Simulation summary

DD-PBE0 on HSE06 geometries run on β-Si3N4 [P63/m], Nb on Si's site, charge -1, spin 1, about Cs symmetry, nucleus: Si with 4 N at 1.67 to 1.76 Å, 3.02 Å from the atom with the most spin, mean of 2 alike (remark: the isotropic part lacks core polarization) finished: ²⁹Si a_iso = -10.4 MHz, axial spin-dipolar term b of the ²⁹Si A-tensor (A∥ = a_iso + 2b) = 0.50 MHz
PBE0-D3(BJ) on r2SCAN+rVV10 geometries run on BPSG (Si28B6P4O75 model, Si:B:P = 14:3:2), reaction Si-O + CH3OH → Si-OCH3 + H-O of one molecule with one Si-O bond, at one 1.64 Å bond selected for low product energy, attacked Si coordinated by 4 O, leaving O by 1 P and 1 Si, Si–O–P angle 137° (remark: the same calculation in r2SCAN+rVV10 missed its lab check on reaction energies; the glass is a bond-switching model) finished: energy change on reaction, starting from the free gas and the gas-free glass (negative when favoured) = -0.64 eV
PBEsol on r2SCAN+rVV10 geometries run on a free-standing (210) film of 12 cation layers cut from antipolar orthorhombic (Pbca) ZrO2, indexed on a 10.1 × 5.3 × 5.1 Å cell, bare (remark: not checked against measurements) finished: E_surf (mean of both faces) = 1.50 J m-2, ΔE vs. bulk monoclinic (P21/c) = 330.9 meV per cation, bulk energy difference ΔE, parent phase minus monoclinic (P21/c) phase = 41.0 meV per cation, abs(E_vac(top face) − E_vac(bottom face)) = 0.00 eV
r2SCAN molecular dynamics run on monolayer graphene in vacuum, one impact of a neutral 50 eV Ar atom, normal incidence, impact parameters 0.76 and 0.86 Å to two top-layer C atoms, slab at 0 K, depth measured from the topmost host atom, positive inward (remark: one trajectory, not a mean) finished: potential energy change ΔV at 195.2 fs along the trajectory = 26.87 eV, potential energy change ΔV at 236.6 fs along the trajectory = 22.36 eV
DFT (r2SCAN) run on Ge-substituted AlAs (F-43m, As-site dopant fraction 6.25%, dopant concentration 1.4×10²¹ cm⁻³), neutral dopants arranged periodically, fixed undoped r2SCAN cell, without spin-orbit interaction (remark: not checked against measurements) finished: energy shift of the top of the valence band on doping, with the cores of the host atoms lined up = 0.283 eV, spectral weight retained by the valence band edge = 82 %, fraction of the valence band edge state on germanium = 18 %, change in CBM energy due to doping, with the host atom cores as reference = 0.080 eV, CBM spectral weight = 99 %, atom-projected weight of Ge at the conduction band edge EC = 2.2 %
r2SCAN+rVV10 run on a shorted capacitor of wurtzite ZnO (0001) between CoAl(110) electrodes, 8 cation planes thick, CsCl-type CoAl strained to fit the film, single domain (remark: this method missed its lab check; an interface reacted; carriers spilled into the film in r2SCAN+rVV10, so barriers and fields reflect a pinned band edge, not the interface; includes any change in the interface's bonding) finished: Φn(P away from electrode) − Φn(P toward electrode) = -1.20 eV, eff. screening length = -0.058 Å
DFT (r2SCAN) run on HfN [Fm-3m], Cl migration by the interstitial mechanism, at rest Cl takes a site of N and pushes that atom out, at the highest saddle for diffusion in three dimensions, Cl next to 4 N and 4 Hf, host N displaced off the lattice sites finished: vibrational quantum of Cl for the lower of two modes orthogonal to the reaction coordinate (rigid host) = 64 meV, upper local-mode energy ħω_⊥ of chlorine transverse to the path (frozen host) = 64 meV
ωB97M-V//ωB97X-D3(BJ) run on ligand redistribution ZrHCl3(g) + SiH4(g) → ZrH2Cl2(g) + SiH3Cl(g) finished: Eckart κ(T) for the highest transition state at T = 100 °C = 1, Eckart κ(T) for the highest transition state at T = 200 °C = 1, Eckart κ(T) for the highest transition state at T = 300 °C = 1, Eckart κ(T) for the highest transition state at T = 400 °C = 1
RPBE on r2SCAN+rVV10 geometries run on a shorted capacitor of wurtzite Zn0.67Mg0.33O (0001) between Al-ended CoAl(001) electrodes, 8 cation planes thick, ordered alloy with zigzag chains of the rarer cation, CsCl-type CoAl strained to fit the film, single domain (remark: not checked against measurements; an interface reacted; sensitive to the k-mesh; carriers spilled into the film in r2SCAN+rVV10, so barriers and fields reflect a pinned band edge, not the interface) finished: internal electric field along the film normal (positive along the polarization) = -1.1 MV/cm
DFT (r2SCAN) run on alpha-quartz SiO2 [P3221], Ga on Si's site next to interstitial K, in its lowest form at each charge (remark: the supercell may bias an open shell's anisotropy; depends on the cell's size; not checked against measurements) finished: lowest of the three principal elastic dipole components, charge +1, Fermi level pinned to the VBM (positive = lattice dilation) = 1.3 eV, second-largest principal value of the elastic dipole tensor Pij at q = +1 with the Fermi level at the valence band edge (positive sign for expansion) = 10.1 eV, maximum principal elastic dipole, charge +1, EF − E_VBM = 0 (positive for expansion) = 17.5 eV
DFT (PBEsol) run on pristine Co(0001) slab, band of the symmetric Co-Mo stretch of Mo bonded to three Cl, five Co and O (mixed with the motion of the slab's own bonds; one mode per cell) at the reacting site after the step MoOCl4 → MoOCl3* + Cl*, cell area 0.8 nm² (remark: such values missed their lab check in r2SCAN+rVV10; the product may have lower forms; less sure, as it couples to atoms that were held) finished: ω_harm = 343 cm⁻¹
DFT (r2SCAN) run on cubic scandia, S diffusing interstitially, path: the lowest for long-range travel, charge +2 (remark: a rival form or path lies close; not checked against measurements) finished: diffusion barrier at -1.5% volume change under isotropic (hydrostatic) strain = 1.215 eV, diffusion barrier at +1.5% volume change under isotropic (hydrostatic) strain = 1.259 eV, lowest migration barrier over all orientations under -2% biaxial strain in the (001) plane = 0.709 eV, lowest migration barrier over all orientations under +2% biaxial strain in the (001) plane = 0.973 eV, activation energy for migration in the most favorable orientation, uniaxially stressed along [110] to -1% strain = 1.155 eV, activation energy for migration in the most favorable orientation, uniaxially stressed along [110] to +1% strain = 1.201 eV
hybrid DFT (HSE06) run on C dangling bond (backed by three Si, a C adatom over a second-layer C) with added NH2 near the interface of SiO2 on the polar faces of 4H-SiC, 0.4 Å from interface 1 on the amorphous SiO2 side, Si-face (0001) 4H-SiC/SiO2 interface (remark: one site in one model; the passivant also bonds to other atoms; the defect moves or rebonds away from this site; this method missed its lab check) finished: isotropic C-13 hyperfine parameter of the atom with the largest spin population, charge +1 = 218.4 MHz
PW6B95-D3(BJ)//ωB97X-D3(BJ) run on the reactant complex of the gas-phase abstraction Ru(cod)(CO)3 + NH2 → Ru(cyclo[CH2CH2CHCHCH2CHCHCH])(CO)3 + NH3, doublet; cod: 1,5-cyclooctadiene (remark: not checked against measurements) finished: ΔH(298 K) relative to separated reactants = -11.1 kJ/mol
DD-r2SCAN run on 4H-silicon carbide, B_{C}–Ge_{Si} center, ground-state structure at each charge state q (remark: the spin is unsure; not checked against measurements) finished: relaxation volume for q = +1, EF at the VBM = 7.3 Å3, relaxation volume for q = +1, EF at the CBM = 7.8 Å3, rate of change of the formation energy with equibiaxial tensile strain in (001), charge +1, Fermi level at the top of the valence band = -145 meV/%, lowest slope of formation energy vs. tensile strain among defect orientations, uniaxial stress along [100], charge +1, Fermi level at the valence band maximum = -66 meV/%, formation energy change per unit tensile strain under [100] uniaxial stress, highest value over orientations, q = +1, EF at the valence band maximum = -54 meV/%
ωB97M-V/SMD//B3LYP-D4 run on aqueous-phase attack of the H2F3⁻ ion that cleaves the Si–N bond of Si(NH2)F2-N(SiH3)2 (a cluster representing silicon nitride), 3 added explicit waters, c(etchant) = 1 mol/L, along the associative path (remark: this method missed its lab check; the change with temperature is unreliable; ωB97M-V's Si-N barriers are far below those from measured etch rates) finished: Gibbs free energy of activation ΔG‡ at 80 °C for the greatest climb from the reactants or any previously reached minimum = 46.1 kJ/mol, log₁₀(k_TST/s⁻¹) per bond (80 °C, [etchant] = 1 M) = 6.0